{"formula": "gadolinium pyrogermanate", "sg": "No. 1", "case": "neutral Gd-site vacancy (V(Gd)) (site 2 of 4), 44-atom host supercell, chemical potentials taken from the elemental phases", "xc": "r²SCAN", "remark": "doubtful: it includes the strain energy of another functional's geometry", "formation energy [eV]": 14.85}
{"formula": "Ti2Ni3", "sg": "No. 63", "case": "(001) slab, thickness t = 8.5 Å", "xc": "LDA", "workfunction [eV]": 4.03}
{"formula": "ordered PbSnS0.5Te0.75Se0.75", "sg": "No. 10", "xc": "PET-MAD-S 1.6 (machine-learned potential)", "remark": "doubtful: the cell and its end members may not have kept one structure", "E_mix (ref. Pb2Sn2SSe3 and Pb2Sn2STe3, both R-3m) [meV atom⁻¹]": 21.14}
{"formula": "Ir3Ni", "sg": "No. 123", "case": "Pd dopant on a Ni site (Pd(Ni)), 1 of 8 replaced", "xc": "GGA-PBEsol", "energy of substitution [eV]": 0.49}
{"formula": "Pd2NiTe6", "sg": "P-31m", "xc": "SOGGA", "remark": "doubtful", "average DOS within approximately ±0.2 eV of the Fermi level [states/eV per atom]": 0.427}
{"formula": "3R-copper aluminum oxide", "xc": "DD-r2SCANH", "calculated largest eigenvalue gap in the neighborhood of the Fermi level [eV]": 3.962, "calculated HOMO-LUMO gap [eV]": 3.962}
{"formula": "V2CrCo", "sg": "No. 123", "xc": "LDA", "magnetic moment per atom [μ_B/atom]": 0.00}
{"formula": "AsS2", "sg": "No. 5", "case": "atomically thin sheet, number of layers: 2", "xc": "HSE06+D3", "calculated bandgap [eV]": 2.99}